DFT results

When the F-decorated V_O near the interface between Al2O3 and GaN(0001) (Ga-face (0001) GaN/a-Al2O3 interface 1, 2.7 Å into the Al2O3) is calculated with HISS (remark: one site in one model; includes a wider rearrangement of the stack; a lower structure may be missing; not checked against measurements), the F binding energy Eb (free-atom reference, EF at the GaN VBM, positive = bound) is 2.08 eV and the energy gain on capture of a neutral F atom from vacuum (Fermi level at the centre of the GaN gap, positive if exothermic) is 4.11 eV.
When a V_S–F pair near the amorphous Al2O3/1L MoS2 heterointerface (distance to interface 1 = 1.5 Å, in 1L-MoS2) is calculated with HSE06+D3(BJ) (remark: one site in one model; a broken-symmetry spin state; not checked against measurements), the binding energy Eb referenced to an isolated F atom, positive for a bound state, with the defect charge unchanged at -1 is 3.74 eV.
We ran HISS on a Si dangling bond (backed by three N) with added F near the interface of Si3N4 on GaN(1-100) (4.5 Å into the amorphous Si3N4 from interface 1) (remark: one site in one model; the site was built around H, so may be tight; a lower structure may be missing; not checked against measurements) and found that its binding energy Eb referenced to an isolated F atom, positive for a bound state, with the defect charge unchanged at 0 is 6.27 eV, its F binding energy Eb (free-atom reference, EF at the GaN VBM, positive = bound) is 2.68 eV, its energy gain on capture of a neutral F atom from vacuum (Fermi level at the centre of the GaN gap, positive if exothermic) is 4.70 eV and its binding energy with respect to free atomic fluorine for a Fermi level at the GaN conduction-band edge (positive means favourable) is 5.99 eV.
When a Ge dangling bond (backed by three Si) with added F near the interface of SiO2 on relaxed Si0.75Ge0.25(001) (0.6 Å into the Si0.75Ge0.25 from interface 2) is calculated with r2SCAN meta-GGA (remark: one site in one model; the site was built around H, so may be tight; a lower structure may be missing; not checked against measurements), the binding energy Eb referenced to an isolated F atom, positive for a bound state, with the defect charge unchanged at 0 is 4.67 eV, the F binding energy Eb (free-atom reference, EF at the Si0.75Ge0.25 VBM, positive = bound) is 4.67 eV, the energy gain on capture of a neutral F atom from vacuum (Fermi level at the centre of the Si0.75Ge0.25 gap, positive if exothermic) is 4.67 eV and the binding energy with respect to free atomic fluorine for a Fermi level at the Si0.75Ge0.25 conduction-band edge (positive means favourable) is 4.46 eV.